DFT results

| compound | space group | system | method | remark | result |
|---|---|---|---|---|---|
| Ga2Al2N3P | Cm | +1% uniaxial strain along [001] | optB88-vdW | - | D(E) averaged from about 0.2 eV below to about 0.2 eV above E_F 0.034 states/eV per atom |
| Ir3CuAl3 | R3m | -3.6% biaxial strain in the (10-10) plane, other dimensions held | vdW-DF-C09 | - | calculated electronic band gap 0.0 eV |
| Ti2TaCr | P4/mmm | - | MS1 | doubtful: it includes the strain energy of another functional's geometry | formation enthalpy 0.1 eV per atom |
| Sc3Cd2In | P4/mmm | - | DFT-r2SCAN | - | formation enthalpy -0.4 eV per atom |
| Na2LiWO3Br3 | R3 | - | revTPSS | - | calculated electronic band gap 2.8 eV |
| PtPdGe2 | Pmn21 | +1.5% biaxial strain parallel to (001) | rev-vdW-DF2 | - | calculated electronic band gap 0.0 eV |
| AuCuIn2Se2Te2 | C2 | - | DFT (LDA) | - | formation enthalpy -0.2 eV per atom |
| InGaAl3Sb5 | Cm | +1.6% biaxial strain parallel to (001) | r²SCAN+rVV10 | - | harmonic mean of the directional hole effective masses 0.143 mₑ |
| Si3H12AlN | R3m | - | GW (G0W0 from HSE06) | - | calculated min. direct gap 7.537 eV |
| TaNb2Se6H3 | Cc | - | HLE17 | - | harmonic mean of the directional hole effective masses 1.106 mₑ |
| Sr2Se3 | P-1 | - | DFT-PBEsol | doubtful | direction-averaged optical dielectric constant 7.980; directionally averaged long-wavelength refractive index 2.825 |
| Rb2Pt4SeS5 | Cm | - | DFT-HSE06 | doubtful: two programs disagree under PBEsol | harmonic mean of the directional hole effective masses 1.541 mₑ |
| V7Rh | I4/mmm | -3% biaxial strain in the (001) plane | rMS-RPBEl | doubtful: the average over energy may be far from the value at the Fermi level itself, and can even change the other way | D(E) averaged from about 0.2 eV below to about 0.2 eV above E_F 0.848 states/eV per atom |
| CdSn4Se5 | I4/mmm | - | TPSS | doubtful: it includes the strain energy of another functional's geometry | formation enthalpy -0.5 eV per atom |
| Sr4PbO5 | I4 | - | DFT-r2SCAN | - | m_e* 0.75 mₑ |
| LiUFe4Sb4 | Cmmm | - | PET-OMat-S (machine-learned potential) | - | lowest optical-branch frequency at the BZ center (negative for an imaginary mode) 57.67 1/cm |